DFT results

Within r2SCAN+rVV10, an O dangling bond (backed by three Hf) with Cl in place of the O near the interface of amorphous HfO2 on monolayer MoS2 (d_int = 2.0 Å (in a-HfO2, from interface #1)) (remark: one site in one model; not checked against measurements) is found to have a passivation reaction energy (negative if exothermic) exchanging atoms with Cl2 molecules and O2 molecules (Fermi level at mid-gap of monolayer MoS2) of -0.31 eV.